DFT results

bixbyite In2O3 (space group Ia-3), Ag on In's site, charge -1, spin 1/2, on the In site with 6 O at a mean 2.19 Å, about C2 symmetry, nucleus: In with 6 O at 2.14 to 2.24 Å, 3.77 Å from the atom with the most spin, mean of 2 alike by HSE06 (remark: the isotropic part lacks core polarization) → ¹¹⁵In isotropic hyperfine constant -17.1 MHz, ¹¹⁵In anisotropic HF coupling A_aniso (A∥ = A_iso + 2A_aniso) 1.52 MHz